DFT results

When one Ir adatom on Ir(111) with substitutional Pt at x = 0.25 in the first atomic layer is calculated with r2SCAN+rVV10 (remark: the added element's arrangement is assumed), the nearest-neighbor Ir distance at the lowest-energy site is 2.44 Å, the zad − z_top(clean) at the lowest-energy site is 1.72 Å, the q_Bader at the most stable adsorption site is -0.05 e and the adatom spin moment magnitude (Hirshfeld) at the preferred adsorption site is 0.87 μB.